Calculated properties

1. adsorbed CH2CH(CH)O on Pt(111): rev-vdW-DF2 (remark: some starts fell apart, so it may be short-lived) shortest adsorbate-to-substrate C–Pt bond distance 2.02 angstrom, shortest adsorbate-to-substrate O–Pt bond distance 1.99 angstrom, longest intra-adsorbate C-H bond length 1.11 angstrom, length of the longest C-C bond within the adsorbed species 1.55 angstrom, carbon–oxygen bond length in the adsorbate 1.40 angstrom